HSE06 gives Ni3PdAg (space group C2/c) a density of states within about 0.4 eV of the Fermi level of 0.269 states/eV per atom, a spin polarisation near the Fermi level of -16.01 % and a largest spin moment on one atom of 1.058 μB.
TM gives Sc6CoNi3Zn2 (space group I4mm) (+0.8% biaxial strain in the (001) plane) a density of states within about 0.4 eV of the Fermi level of 0.689 states/eV per atom.
HISS gives RuPd5Ta2Si4 (space group I4/mmm) a density of states within about 0.4 eV of the Fermi level of 0.441 states/eV per atom.
HSE06 predicts that Zn2Ni2La4BC (space group I4/mmm) has a density of states within about 0.4 eV of the Fermi level of 0.591 states/eV per atom and a highest zone-centre vibration of the computed cell of 731.1 cm⁻¹.
PBEsol gives In3CuY (space group Fmm2) a density of states within about 0.4 eV of the Fermi level of 0.276 states/eV per atom and a highest zone-centre vibration of the computed cell of 252.1 cm⁻¹.
BEEF-vdW predicts that ScYCa4Te6 (space group C2/m) has a density of states within about 0.4 eV of the Fermi level of 0.506 states/eV per atom.
optB88-vdW gives Pd2MgO3 (space group C2/m) (on the lattice of MgNi2O3) a density of states within about 0.4 eV of the Fermi level of 0.411 states/eV per atom.
rVV10 predicts that Pt4S3Se5 (space group P3m1) (+3% biaxial strain in the (0001) plane) has a density of states within about 0.4 eV of the Fermi level of 0.284 states/eV per atom, an energy relative to the unstrained cell of 18.88 meV/atom and a mean in-plane stress, positive in tension of 4.830 GPa.
BEEF-vdW gives Ru4NiPd3P4 (space group P-43m) (remark: doubtful) a density of states within about 0.4 eV of the Fermi level of 0.549 states/eV per atom.
vdW-DF-cx gives MoWTi2S2Se6 (space group Pmm2) a density of states within about 0.4 eV of the Fermi level of 0.567 states/eV per atom.
r2SCAN gives Pt6SnPb5 (space group R32) (-2.25% biaxial strain in the (0001) plane) a density of states within about 0.4 eV of the Fermi level of 0.432 states/eV per atom, an energy relative to the unstrained cell of 14.68 meV/atom and a mean in-plane stress, positive in tension of -4.808 GPa.
HSE06 gives Cu4Si2Te5S (space group Cm) a density of states within about 0.4 eV of the Fermi level of 0.118 states/eV per atom and an energy of mixing from Cu2SiS3 and Cu2SiTe3 in the Imm2 structure of 54.12 meV/atom.
LDA predicts that Sn4Ni (space group Fmmm) has a density of states within about 0.4 eV of the Fermi level of 0.455 states/eV per atom.
r2SCAN-L gives InNi6Sb (space group P-6m2) a density of states within about 0.4 eV of the Fermi level of 0.937 states/eV per atom and an energy of mixing from Ni3In and Ni3Sb in the P63/mmc structure of -18.05 meV/atom.
PBEsol predicts that BiPt4Dy4Sb3 (space group P-43m) (remark: doubtful) has a density of states within about 0.4 eV of the Fermi level of 1.997 states/eV per atom and an energy of mixing from DyPtSb and DyPtBi in the F-43m structure of -1.420 meV/atom.
PBEsol gives GaTa4Ge (space group I422) a density of states within about 0.4 eV of the Fermi level of 0.577 states/eV per atom and a highest zone-centre vibration of the computed cell of 307.5 cm⁻¹.
HSE06 gives Ag2Pt2La (space group Fmmm) a density of states within about 0.4 eV of the Fermi level of 0.304 states/eV per atom.
r2SCAN+SOC gives Ni4Sr3BaSi4 (space group I4mm) (+2.25% biaxial strain in the (100) plane) a density of states within about 0.4 eV of the Fermi level of 0.662 states/eV per atom and a mean in-plane stress, positive in tension of 1.279 GPa.
rVV10 gives Ti5ZrN6 (space group P-3m1) a density of states within about 0.4 eV of the Fermi level of 0.410 states/eV per atom.
MS0 predicts that Sn7C (space group P-43m) has a density of states within about 0.4 eV of the Fermi level of 0.346 states/eV per atom and an energy of mixing from C and Sn in the Fd-3m structure of 429.1 meV/atom.
HSE06 gives rock-salt YS (space group Fm-3m) a density of states within about 0.4 eV of the Fermi level of 0.345 states/eV per atom.
WC gives Ni2PdCoN (space group P4/mmm) (remark: not the ground state) a density of states within about 0.4 eV of the Fermi level of 1.397 states/eV per atom and a largest spin moment on one atom of 1.341 μB.
PBEsol predicts that Al2B5N6P (space group R3m) has a density of states within about 0.4 eV of the Fermi level of 0.046 states/eV per atom, a shear modulus (Hill average) of 150.2 GPa, a Young's modulus (Hill average) of 375.8 GPa, an elastic constant C11 of 430.6 GPa, an elastic constant C12 of 131.4 GPa and an elastic constant C13 of 132.6 GPa.
mBEEF predicts that Al3Rh2 (space group I4/mmm) has a density of states within about 0.4 eV of the Fermi level of 0.461 states/eV per atom.
PBEsol gives HfZr2NiRu2 (space group I4mm) a density of states within about 0.4 eV of the Fermi level of 0.687 states/eV per atom, a shear modulus (Hill average) of 63.14 GPa, a Young's modulus (Hill average) of 170.1 GPa, a highest zone-centre vibration of the computed cell of 226.9 cm⁻¹, a Poisson's ratio (Hill average) of 0.347 and a longitudinal speed of sound in a polycrystal of 5.085 km/s.
LDA (VWN) predicts that NiCuMoTi3 (space group I4/mmm) has a density of states within about 0.4 eV of the Fermi level of 1.124 states/eV per atom.
rMS-RPBEl predicts that AlB2-type ZrB2 (space group P6/mmm) has a density of states within about 0.4 eV of the Fermi level of 0.102 states/eV per atom.
PBEsol+D3(BJ) predicts that Ga3N2As (space group P3m1) has a density of states within about 0.4 eV of the Fermi level of 0.103 states/eV per atom.
HSE06 predicts that In (space group Cmcm) has a density of states within about 0.4 eV of the Fermi level of 0.426 states/eV per atom.
rVV10 gives Sn3WS6Te2 (space group P3m1) (on the lattice of WMo3S6Te2) (remark: doubtful) a density of states within about 0.4 eV of the Fermi level of 0.337 states/eV per atom.
WC gives Sc4Ga3Si5 (space group Cm) a density of states within about 0.4 eV of the Fermi level of 0.503 states/eV per atom.
optB88-vdW gives FeNa2Br4 (space group Cmmm) a density of states within about 0.4 eV of the Fermi level of 0.423 states/eV per atom, a spin polarisation near the Fermi level of -99.99 % and a largest spin moment on one atom of 3.525 μB.